Within ωB97M-V/SMD//B3LYP-D4 with no outer waters, the aqueous conversion of [Sn(NO3)(OH)(H2O)] (roughly pyramidal, with the ion at the apex, singlet, ligand bound by 2 O) to [Sn(NO3)(OH)(H2O)2] (seesaw, singlet, ligand bound by 1 O) (balanced by liquid water; ligand, in any protonation state: nitrate) (remark: not checked against measurements) is found to have a standard Gibbs energy change at 25 °C of 6.8 kJ/mol.

Within PBEsol on HSE06 geometries, a Si dangling bond (backed by three O) with added OH (charge 0; 5.4 Å into the amorphous SiO2 from the interface; nearest its centre are O at 0.4 Å, H at 1.0 Å and Si at 1.3 Å) in a stack of crystalline Si(001) with a nitrided SiO2 overlayer (remark: atoms' shifts narrowly missed their lab check; one small model of the interface) is found to have an initial-state Si 2p binding-energy shift caused by the defect (one atom 3.4 Å from the defect's centre, the higher in value of 2 sorts there) of 0.09 eV, an initial-state Si 2p binding-energy shift caused by the defect (one atom 3.5 Å from the defect's centre) of -0.02 eV, an initial-state O 1s binding-energy shift caused by the defect (mean over 2 atoms 3.6 Å from the defect's centre) of -0.03 eV, an initial-state Si 2p binding-energy shift caused by the defect (one atom 3.6 Å from the defect's centre) of 0.21 eV and an initial-state Si 2p binding-energy shift caused by the defect (one atom 3.9 Å from the defect's centre) of -0.01 eV.

HBr on the Cu(100) surface with a c(2×2) layer of Cl adatoms at fourfold hollow sites, 0.5 ML (molecular adsorbate, areal density 0.99 nm⁻²) was studied in r²SCAN+rVV10, where its shortest hydrogen bond (Br-H···Cl, from the adsorbate's H to the acceptor) equals 2.53 Å and its largest change in Br-H bond length on adsorption equals 0.006 Å.

Mn on Ge's site in diamond-cubic Ge [Fd-3m] (at the measured lattice, charge -1, spin 2, about Cs symmetry, nucleus: Ge with 4 Ge at 2.43 to 2.46 Å, 4.01 Å from the atom with the most spin, mean of 2 alike) was studied in HSE06, where its net spin on the atom (in its Voronoi cell) equals 0.010 electrons, its net s spin on the atom (in its PAW sphere) equals 0.004 electrons and its net p spin on the atom (in its PAW sphere) equals 0.003 electrons.

Within HSE06, substitutional silicon on the antimony site in Al2SbAs [P-4m2, tetragonal] (ordered phase of the alloy) (remark: spin-orbit coupling matters here, and is left out; may be too deep; not checked against measurements) is found to have a transition level above valence band (0/-1) of 0.23 eV and a transition level below conduction band (0/-1) of 1.11 eV.

Within rev-vdW-DF2, an ordered monolayer of the thiol C12H23F3S (R-SH → RS* + H*, R = 12,12,12-trifluorododecyl, H* on a surface anion) on bare rutile TiO2(110) (3.49 molecules per nm², 2 per cell) (remark: this kind of calculation missed its lab check; sensitive to the slab's thickness) is found to have a monolayer thickness (from the uncoated surface's top atom to the molecules', not counting H) of 11.4 Å.

The O knock-on in IGZO (layered, Ga/Zn-ordered structure, axes b < a < c, bonded to 2 Ga and 2 Zn, 182-atom cell at 0 K, kicked about 3° off [-100], 58° from pointing at a bonded neighbour, on a line that passes 0.5 Å from the Ga atom 3.9 Å ahead, one trajectory after a recoil of 24.8 eV) was studied in r²SCAN molecular dynamics (remark: may be off, as a trajectory didn't conserve energy well), where its kinetic energy of the struck atom (at 27.81 fs) equals 7.46 eV, its kinetic energy of the struck atom (at 41.12 fs) equals 5.77 eV, its kinetic energy of the struck atom (at 62.54 fs) equals 2.44 eV, its kinetic energy of the struck atom (at 94.19 fs) equals 0.34 eV, its kinetic energy of the struck atom (at 138.45 fs) equals 0.14 eV and its kinetic energy of the struck atom (at 207.8 fs) equals 0.11 eV.

An O atom (neighbours In at 2.06 Å (which has 5 O), In at 2.15 Å (6 O), In at 2.25 Å (5 O)) in amorphous phase of In-Ga-Zn-O with 4:2:3 cation stoichiometry (sample 6, generated by quenching, no defect introduced, smeared by 1 eV, energy axis anchored to the peak position measured for ZnO) was studied in r²SCAN with half a core hole (remark: not checked against measurements; a learned potential made the glass), where its peak cross-section of the O K-edge absorption (1st of 4 peaks) equals 1.12 Mb, its peak cross-section of the O K-edge absorption (2nd of 4 peaks) equals 0.79 Mb, its peak cross-section of the O K-edge absorption (3rd of 4 peaks) equals 0.47 Mb and its peak cross-section of the O K-edge absorption (4th of 4 peaks) equals 0.48 Mb.

In-substituted SrZrO3 perovskite (2 In replacing Zr, 1 O vacancy, 8-f.u. cell) (configuration: lowest-energy found, stress: none, space group: Pm) was studied in r²SCAN+rVV10 (remark: not checked against measurements), where its share of O in the valence band edge equals 0.88, its share of In in the valence band edge equals 0.08, its share of O in the conduction band edge equals 0.39, its share of In in the conduction band edge equals 0.36, its share of Sr in the conduction band edge equals 0.12 and its share of Zr in the conduction band edge equals 0.12.

A defect pair of substitutional carbon on the silicon site and substitutional aluminum on the silicon site in β-silicon nitride [P63/m, hexagonal] (lowest-energy configuration for each charge state) was studied in DD-r²SCAN (remark: the pair may not be bound; the supercell may bias an open shell's anisotropy; not checked against measurements), where its lowest principal value of the elastic dipole (positive if it expands the crystal) (charge -2, Fermi level at the valence band top) equals -7.0 eV, its middle principal value of the elastic dipole (positive if it expands the crystal) (charge -2, Fermi level at the valence band top) equals -1.4 eV and its highest principal value of the elastic dipole (positive if it expands the crystal) (charge -2, Fermi level at the valence band top) equals 16.8 eV.

An O atom (bonded to 1 In, 2 Ga and 1 Zn; 2.51 Å from the defect) at an O vacancy with one H 3.5 Å away (charge -1; as H on metal; the missing O was bonded to 1 In and 2 Ga; the metals nearest to the vacant site are In at 1.5 Å, Ga at 1.7 Å, In at 2.6 Å, Ga at 2.9 Å and Ga at 3.2 Å) in amorphous In-Ga-Zn oxide (In:Ga:Zn = 1:2:1) was studied in LAK on r²SCAN geometries (remark: such values missed their lab check; a learned potential made the glass; metals trap two of the electrons, and in HSE06 such forms are almost never as stable as charge +1), where its quadrupole coupling C_Q of ¹⁷O equals 1.51 MHz.

the splitting of surface-bound CoH(PF3)4 into adsorbed Co(PF3)4 and one hydrogen adatom on the silicon-terminated (111) face of CoSi2 precovered with 4.7 iodine atoms per square nanometer (A = 1.49 nm²) was studied in r²SCAN+rVV10//rev-vdW-DF2 (remark: the same calculation in rev-vdW-DF2 missed its lab check on clean surfaces' barriers), where its activation barrier from the adsorbed reactant equals 0.84 eV, its energy of the transition state relative to the gas-phase reactant equals 0.27 eV and its energy of the transition state less that on the clean surface, both relative to the gas equals -0.09 eV.

Within DD-RSH-CAM, substitutional erbium on the yttrium site in YAl3N4 [Cm, monoclinic] (ordered phase of the alloy) is found to have a distance from the Er atom to its nearest neighbour, N (charge +1) of 2.13 Å, a displacement of the Er atom from the lattice site (charge +1) of 0.10 Å, a distance from the Er atom to its nearest neighbour, N (charge 0) of 2.12 Å and a displacement of the Er atom from the lattice site (charge 0) of 0.00 Å.

A surface O atom (bonded to H and 2 Ga, and to Zr of the adsorbate; donating an H bond to O; 1.7 Å below the adsorbate-free surface's top heavy atom) beside the adsorbed product of the step O-H* + Zr(NMe2)4 → O-Zr(NMe2)3* + HNMe2 on hydroxylated β-Ga2O3(010) (5.8 terminal OH/nm², 5.8 bridging OH/nm²) (surface coverage 0.73 nm⁻²) was studied in r²SCAN ΔSCF on r²SCAN+rVV10 geometries (remark: its lab check passed, but had no case like this; the product may have lower forms), where its core-level O 1s binding energy (from the vacuum level of the adsorbate-free surface, calibrated to one measured line) equals 537.28 eV, its core-level O 1s binding-energy shift (relative to the substrate's own line) equals 1.54 eV, its initial-state part of the O 1s shift (relative to the substrate's own line) equals 1.06 eV and its final-state (screening) part of the O 1s shift (relative to the substrate's own line) equals 0.48 eV.

Within r2SCAN, an ordered alloy with Mn on 1 of 8 In sites in InP [F-43m] (neutral In7MnP8 cell of symmetry F-43m, in tension along [111], other stresses relaxed) is found to have a strain energy (at 15% tensile strain) of 153.3 meV/atom, a strain energy (at 17.5% tensile strain) of 200.7 meV/atom, a strain energy (at 20% tensile strain) of 248.7 meV/atom and a strain energy (at 22.5% tensile strain) of 293.3 meV/atom.

Within r2SCAN, a defect pair of substitutional tin on the silicon site and substitutional phosphorus on the silicon site in low quartz (silicon dioxide) (net magnetization 1 μB (q = 0), 0 μB (q = -1), metastable geometry for q = 0) (remark: one vibration describes it poorly; such values missed their lab check) is found to have a Huang Rhys factor (charge 0, from the geometry of charge -1) of 51, an effective phonon energy (charge 0, along the 0/-1 configuration coordinate) of 25 meV, a Huang Rhys factor (charge -1, from the geometry of charge 0) of 60, an effective phonon energy (charge -1, along the 0/-1 configuration coordinate) of 24 meV, an emission width at 0 K (electron capture at charge 0) of 0.53 eV and an emission width at 0 K (hole capture at charge -1) of 0.52 eV.